Computed values

r²SCAN+rVV10 gives LiSbF₆ (lithium hexafluoroantimonate) in R3̄ a shear modulus μ of 24 GPa and a Young's modulus (Y) of 56 GPa.
r²SCAN+D4 gives the (0001) surface of CoTe2 in P-3m1 (no spin) a surface energy σ of 0.31 J/m².
r²SCAN+rVV10 predicts that Mn₂NbSi in Fm3̄m has a shear modulus μ of 124 GPa and a Young's modulus (Y) of 320 GPa.
r2SCAN predicts that the Fe₇As₁₇ (110) surface in C2/m has an E_vac − EF of 4.78 eV.
r2SCAN predicts that Cu2PtRuO5 in P1 has a largest site-resolved magnetic moment of 1.08 μB, a magnetisation μ0M of 0.03 T and a magnitude of the spin polarization at the Fermi level of 25 %.
r²SCAN+rVV10 predicts that half-Heusler LiMgBi has a density of 5.18 g/cm3, a formation energy with respect to competing phases of -78 meV atom⁻¹ and a cohesive energy (E_coh) of 2.52 eV/atom.
r2SCAN predicts that Sc₄B₃Bi in P3m1 has a formation energy from the elements of -0.69 eV/atom.
r2SCAN gives the BeCN₂ (112̄0) surface in P6₃cm a surface energy σ of 0.87 J/m².
r2SCAN predicts that Y₃Ni₆N in P2₁/m (remark: the magnetic order is undecided) has a largest site-resolved magnetic moment of 0.09 μB, a magnetisation μ0M of 0.02 T, a magnitude of the spin polarization at the Fermi level of 8 % and a ferromagnetic stabilization energy relative to the lowest competing magnetic order of 1 meV per magnetic atom.
r2SCAN predicts that CoPtBe₂ in Fm3̄m has a net magnetic moment μ of 0.00 μ_B/atom.
r2SCAN predicts that CaMo₄Au₂ in I4/mmm has a net magnetic moment μ of 0.00 μ_B/atom.
the RPA on formation and cohesion (on r²SCAN's orbitals) predicts that YMgIr in Pnma has an E_coh (RPA) of 4.98 eV/atom and a RPA formation energy of -0.69 eV/atom.
r²SCANh predicts that CaTi2O4 in I41/a has a formation energy from the elements of -3.23 eV/atom.
r²SCAN+U predicts that CaFeRuO4 in Pmmn has a calculated bandgap of 0.23 eV.
HSE06 predicts that CaGaAlSe4 in P4/nbm has a calculated direct band gap of 3.44 eV.
r2SCAN predicts that Ca2PdZrO6 in P21/c has a calculated bandgap of 0.60 eV.
r²SCAN+rVV10 predicts that Ge5Se4S in C2/m has an atomic volume of 23.3 Å³ per atom.
r²SCAN+rVV10 predicts that monoclinic cobalt diantimonide in P2₁/c has a net magnetic moment μ of 0.00 μ_B/atom.
r2SCAN gives TaFe₂Rh in P3m1 (remark: the magnetic order is undecided) a largest site-resolved magnetic moment of 3.20 μB, a magnetisation μ0M of 0.00 T, a magnitude of the spin polarization at the Fermi level of 0.00 % and a ferromagnetic stabilization energy relative to the lowest competing magnetic order of -2 meV per magnetic atom.
r2SCAN gives SrW₂O₆ in P4/mmm an atomic volume of 13.1 Å³ per atom.
r²SCAN+rVV10 gives Ni₂GaAlS₅ in Pmma a formation energy from the elements of -0.80 eV/atom.
r2SCAN gives CrRuP in Pnma a net magnetic moment μ of 0.00 μ_B/atom.
r2SCAN predicts that NaReSiO₆ in P2₁ has a density of 3.54 g/cm3, a formation energy with respect to competing phases of 178 meV atom⁻¹ and a cohesive energy (E_coh) of 5.52 eV/atom.
r²SCAN+rVV10 gives NbCuSiSb in P4/nmm an atomic volume of 16.5 Å³ per atom.